Task: estimate the PBE0-D3(BJ)/SMD//B3LYP-D4 result for the HF-assisted H₂O₂ oxidation of the Si-Si bond of the Si model cluster Si(SiH₃)₃-SiH₃ in aqueous solution (3 further explicit waters, etchant at 1 mol/L, its parts already together, multistep oxidation) (remark: this method missed its lab check; the change with temperature is unreliable).
Answer: common logarithm of the transition-state theory (TST) rate per bond per second with 1 molar pre-associated etchant at 80 °C -5.5

Q: What does B3LYP-D4/C-PCM give for the aqueous cleavage of the Si-N bond of Si(OH)₃-NHSi(OH)₃ (a cluster model of silicon nitride) by the HO₂⁻ anion with its O-O bond intact (3 further explicit waters, etchant at 1 mol/L, associative path) (remark: this method missed its lab check; ωB97M-V's Si-N barriers are far below those from measured etch rates)?
A: The ΔG at 25 °C from the lower to the upper of the two points defining the ωB97M-V barrier is 65.7 kJ mol⁻¹.

Q: What does r2SCAN give for Sc solute at the fcc Cu Σ5 (001) twist grain boundary (substituting on the most compressed Cu site, one solute atom per 0.64 nm²) (remark: this method missed its lab check; may depend strongly on the coverage)?
A: The energy of the segregated solute minus that of the solute on a substitutional site in bulk Cu is -0.70 eV.

Task: estimate the rev-vdW-DF2//r2SCAN+rVV10 result for the reaction N-Zr(NH2)2(NMe2)* + NH3 → N-Zr(NH2)3* + HNMe2 (co-reactant's ligand exchange; following N-H* + Zr(NMe2)4 → N-Zr(NMe2)3* + HNMe2 and then N-Zr(NMe2)3* + NH3 → N-Zr(NH2)(NMe2)2* + HNMe2 and then N-Zr(NH2)(NMe2)2* + NH3 → N-Zr(NH2)2(NMe2)* + HNMe2; the grafted Zr is bonded to one N, one NH and one NH2 of the surface) on β-Si3N4(0001) with 6.0 NH2 and 6.0 NH per nm² (1.50 nm² cell) (remark: not checked against measurements).
Answer: energy of the separated products relative to the separated reactants 0.23 eV, reaction energy from separated reactants to separated products at the most favorable site found 0.18 eV, reaction energy ΔEr before product desorption, referenced to the separated reactants -0.22 eV and volatile by-product desorption energy 0.45 eV

Task: estimate the r2SCAN with semicore states result for an O atom (bonded to 2 In and 1 Ga at 1.79 to 2.17 Å) (the higher in coupling of 2 such) in amorphous In-Ga mixed oxide with a molar In-to-Ga ratio of 1:2 (defect-free, quenched sample 3) (remark: such values missed their lab check; a learned potential made the glass).
Answer: NQCC C_Q for ¹⁷O 5.57 MHz

Task: estimate the RPBE on r2SCAN+rVV10 geometries result for a metal-ferroelectric-metal stack of (111)-oriented Pca2_1 Hf₀.₅Zr₀.₅O₂ and Pt(111) electrodes at zero bias (6 cation planes thick, ordered alloy, fcc Pt strained to fit the film, abrupt single-domain model, polarization counted from cubic fluorite, polarized from bottom to top, with one O vacancy just above cation plane 5 from the bottom (by its place in the cubic fluorite), on a site that is threefold in the bulk, one per 45 Å², neutral cell) (remark: not checked against measurements; an electrode reconstructed; the vacancy moved to another sort of site, and these values are for that one).
Answer: vacancy creation energy referred to O₂ at 0 K, with no correction 2.70 eV

Q: What does a mean-field microkinetic model on RPBE//rev-vdW-DF2 (worse than guessing on published processes) give for thermal ALD of CoSi2 on Si-terminated CoSi2(111) from Co(tmeda)Cl2, then SiH3CH3 (doses: 10 Pa for 2 s then 100 Pa for 10 s, with 5 s purges, tmeda: tetramethylethylenediamine) (remark: this model missed its lab check; growth from the precursor alone may be false; the precursor already loosens a ligand as it lands; the model has no sink for the precursor's carbon, so any that stays limits growth; some by-products' volatility is assumed; saturation is unsure, as dense layers rebuild the surface; no growth of CoSi2; that may be false, as this functional puts deposition too far uphill)?
A: The net GPC (Co, 300 °C) is 0.050 atoms/nm² and the net GPC (Si, 300 °C) is 0.024 atoms/nm².

Q: What does HISS give for a Si vacancy defect near the (111) Si/SiO₂ interface (7.8 Å into the Si from interface 2, at a site bonded to 4 Si, Fermi level at the VBM of Si, against Si) (remark: one site in one model; not checked against measurements)?
A: The defect formation energy in charge state +2 is 4.32 eV, the defect formation energy in charge state +1 is 4.37 eV and the defect formation energy in charge state -2 is 6.96 eV.

Q: What does RPBE//rev-vdW-DF2 give for the dissociation of Si₃H₈* into SiH₃SiH₂* and SiH₃* on the Si-terminated NbSi₂(101̄2) slab precovered by CH₃O at 7.8 per nm² (1.53 nm² cell) (remark: the surface itself rearranges; an adsorbed state may be short-lived; the layer rearranges into a higher form than its reference, and a lower one may exist; only an estimate, as no saddle converged)?
A: The Ea,rev (from separately adsorbed products) is 0.35 eV.

Task: estimate the ωB97M-V//ωB97X-D3(BJ) result for the gas-phase ion-pair formation e⁻ + SeCl(OtBu) → SeCl⁻ + OtBu⁺ (rearranged) + e⁻ (remark: not checked against measurements).
Answer: thermochemical threshold at 0 K 5.79 eV

Task: estimate the r2SCAN ΔSCF on HSE06 geometries result for an O atom (bonded to 2 Al at 1.73 to 1.76 Å with an angle of 115°; 3.3 Å from the defect's centre; 4.7 Å into the amorphous Al2O3 from the other interface) at an O vacancy (charge 0; 5.2 Å into the amorphous Al2O3 from the interface) in a stack of ZrO₂ on Al₂O₃ (both amorphous) (remark: atoms' shifts narrowly missed their lab check; one small model of the interface).
Answer: O 1s core-level shift (CLS) referenced to the same atom in the defect-free cell -0.05 eV

Q: What does HSE06-D3(BJ)//r2SCAN+rVV10 give for the reaction Sn-O-H* + SiH3(NiPr2) → Sn-O-SiH3* + HNiPr2 (next cycle's ligand exchange; following O-H* + SnCl4 → O-SnCl3* + HCl and then O-SnCl3* + H2O → O-SnCl2(OH)* + HCl and then O-SnCl2(OH)* + H2O → O-SnCl(OH)2* + HCl and then O-SnCl(OH)2* + H2O → O-Sn(OH)3* + HCl; the grafted Sn is bonded to one O and one OH of the surface) on α-cristobalite SiO₂(101) at a hydroxyl coverage of 4.9 nm⁻² (one OH per silanol Si) (1.63 nm² cell) (remark: not checked against measurements; the starting surface has a lower form)?
A: The adsorption energy E_ads of the reactant (negative = exothermic) is -0.81 eV and the reaction energy from separated reactants to separated products at the most favorable site found is -0.75 eV.

Q: What does RPBE give for diffusion of the pair of substitutional Ru and a vacancy on Al sites along the Σ3 (112)[1-10] symmetric tilt grain boundary in CsCl-type IrAl (remark: not checked against measurements; the defect's lowest form includes an antisite, and might come apart; a path might leave an antisite behind; not relaxed in its magnetic state)?
A: The Em along [11̄0] is 2.26 eV.

Task: estimate the r2SCAN result for N hopping between interstitial positions in fluorite calcium difluoride (path: the lowest for long-range travel, charge -1) (remark: a rival form or path lies close; not checked against measurements).
Answer: migration volume (positive if pressure raises the barrier) 5.1 Å³

Q: What does r2SCAN give for CuZn in #221 (in shear on (110) along [1-11], other stresses relaxed)?
A: The stored elastic energy under 1.4% shear deformation is 0.1 meV/atom, the stored elastic energy under 3.5% shear deformation is 0.6 meV/atom, the stored elastic energy under 4.4% shear deformation is 1.0 meV/atom, the stored elastic energy under 5.2% shear deformation is 1.5 meV/atom, the stored elastic energy under 5.7% shear deformation is 1.7 meV/atom and the stored elastic energy under 6.1% shear deformation is 1.9 meV/atom.

Q: What does HSE06 give for Pt on Al's site in wurtzite AlN in P63mc (net spin 3 μB at charge 0 and 2 μB at charge -1)?
A: The mass-weighted atomic displacement between the relaxed 0 and -1 charge states is 2.12 amu^½ Å and the peak atomic displacement for the 0/-1 charge-state pair is 0.16 Å.